1. monoclinic Na₂ThSnSe₄ in P2/m, No. 10: r²SCAN+rVV10 shifted to the HSE06 gap n∞ 2.71, electronic contribution to the dielectric constant 7.32, refractive index at a wavelength of 589 nm 3.06, Δn (long-wavelength limit) 0.342, birefringence (λ = 589 nm) 0.553, optical absorption edge at 1 μm⁻¹ (direct transitions only) 2.42 eV